DFT results

Q: What does DFT-r2SCAN give for cubic RuRhAlSi (110) [F-43m, cubic] (6.2 Å film)?
A: The surface energy is 1.80 J/m2.

Q: What does r²SCAN+D3(BJ) give for the (010) surface of SrHOBr [C2/m] (4.2 Å film)?
A: The surface energy is 0.48 J/m2.